Calculated properties

Bi2O5 (C2/c) / r2SCAN+rVV10 / density: 8.87 g/cm³ / energy above competing phases: 209 meV/atom / cohesive energy: 3.53 eV/atom
orthorhombic CuAl3 (#63) / r²SCAN / density: 3.79 g/cm³ / energy above competing phases: 65 meV/atom / cohesive energy: 3.77 eV/atom / states at Fermi level: 0.32 per eV per atom
cubic K3CoO4 (#198), without spin polarization / r2SCAN+U / density: 2.93 g/cm³
rhombohedral SrErS2 (#166) / r²SCAN / density: 5.71 g/cm³ / energy above competing phases: 33 meV/atom / states at Fermi level: 0.33 per eV per atom
monoclinic Hf3Ti4GeO16 (#13) / r²SCAN / density: 7.01 g/cm³ / energy above competing phases: 22 meV/atom / cohesive energy: 6.93 eV/atom
monoclinic Ra2SiO4 (#12) / r²SCAN / density: 7.37 g/cm³ / energy above competing phases: 71 meV/atom / cohesive energy: 5.80 eV/atom
monoclinic BaMg2BiSb (#10) / r²SCAN / density: 5.14 g/cm³ / energy above competing phases: 2 meV/atom / cohesive energy: 2.93 eV/atom
Sc3MnC4 (Immm) / r²SCAN / density: 4.33 g/cm³ / energy above competing phases: -32 meV/atom / cohesive energy: 6.27 eV/atom / states at Fermi level: 0.25 per eV per atom
Pr3HfSb5 (P63/mcm) / r²SCAN / density: 7.95 g/cm³ / energy above competing phases: 30 meV/atom / states at Fermi level: 0.34 per eV per atom
Ti6Ru6AsP5 (P-62m) / r2SCAN+rVV10 / density: 7.51 g/cm³ / energy above competing phases: 23 meV/atom / cohesive energy: 6.08 eV/atom / states at Fermi level: 0.86 per eV per atom
Pr8YGa (P4/mmm) / r²SCAN / density: 6.20 g/cm³ / energy above competing phases: 39 meV/atom / states at Fermi level: 0.92 per eV per atom
monoclinic Cd2Ge2AsP3 (#5) / r²SCAN / density: 4.83 g/cm³ / energy above competing phases: 3 meV/atom / cohesive energy: 3.03 eV/atom